Calculated properties

MoSi2 [I4/mmm], interstitial Mo by r²SCAN (remark: not checked against measurements; its lowest form is Mo on Si's site plus Si interstitial; a lower path may exist) => ΔV_m (c axis) 4.1 Å³, Vineyard prefactor of the jump rate, c-axis hop 13 THz, magnitude of the imaginary frequency at the saddle point along c 2.3 THz
zirconium monosilicide (ZrSi) [#63], substitutional Zr on the Si sublattice paired with a single Si vacancy by r²SCAN (remark: not checked against measurements) => ΔV_m (c axis) 6.1 Å³, Vineyard prefactor of the jump rate, c-axis hop 20 THz, magnitude of the imaginary frequency at the saddle point along c 1.5 THz